Calculated properties

DFT (PBEsol) run on BaSrPtGa in R3m finished: formation energy = -0.6 eV/atom
rev-vdW-DF2 run on orthorhombic CdCs2SeS in Ima2, orthorhombic finished: formation energy = -1.1 eV/atom
DFT (PBEsol) run on orthorhombic ordered GaAs0.2Sb0.8 in Imm2, orthorhombic finished: formation energy = -0.1 eV/atom
DFT (PBEsol) run on YNbO4 in Cmc21 finished: formation energy = -3.1 eV/atom
r2SCAN+D3(BJ)-ATM run on tetragonal TiCs2IBr4Cl in I4mm, tetragonal finished: formation energy = -1.9 eV/atom
r2SCAN+rVV10 run on rhombohedral Tl2CaO2 in R-3m, rhombohedral finished: formation energy = -1.8 eV/atom
DFT (PBEsol) run on rhombohedral Ga2Sc2LuN5 in R-3m, rhombohedral finished: formation energy = -1.2 eV/atom
MACE-MPA-0 (machine-learned potential) run on cubic AgAuYCa in F-43m, cubic finished: formation energy = -0.6 eV/atom